Calculations on the bound H–vacancy pair, with the vacancy on the N site, in orthorhombic molybdenum mononitride (MoN) (space group Pnma) (hydrogen absorbed from gaseous H2 at a site bordered by 6 Mo, counting the cost of creating the vacancy by moving one N to its elemental phase) with PBEsol on rescaled r2SCAN geometries (remark: not checked against measurements; the defect's cell may have distorted, which slightly raises its energy) yield an E_sol (no ZPE) of 1.72 eV and an impurity solution energy after r2SCAN zero-point correction of 1.72 eV.